{"formula": "α-cristobalite SiO2(101) with 4.9 single silanols per nm²", "case": "band of the rock of CH3 bonded to Si (the highest in wavenumber of 3 such; 3 modes per cell) at the reacting site before the step O-SiMe3* + Sn(NMe2)4 → O-Sn(NMe2)3* + SiMe3(NMe2) (earlier: SiMe3(NMe2) binds at O-H and loses NMe2 as HNMe2), 1.6 nm² cell", "xc": "r²SCAN+rVV10", "remark": "not checked against measurements", "surface-normal component of the infrared intensity per cell [km/mol]": 22}